DFT results

When unstrained InS (orthorhombic, Pnnm) is measured, the band gap is 2.07 eV (4.2 K). DFT (LDA) predicts that InS in Pnnm (-2.4% (100) biaxial strain) (remark: doubtful: the result may owe much to the strain of another method's geometry) has a computed energy band gap of 1.59 eV. DFT-r2SCAN predicts that AsFGaLa in P4/nmm has an average DOS within approximately ±0.2 eV of the Fermi level of 0.427 states/eV per atom.